Simulation summary

(110) 180° domain wall in orthorhombic Pca21 Hf₀.₅Zr₀.₅O₂, with the tetragonal pattern reversed and the polar layers shifted by half a cell, cations ordered in planes that alternate along c by HSE06 on r2SCAN+rVV10 geometries (remark: not checked against measurements; the cell's two walls differ) => domain wall energy density 738.9 mJ/m², E_b for whole-wall migration by one step, oxygen staying within its cation tetrahedron 136.6 mJ/m²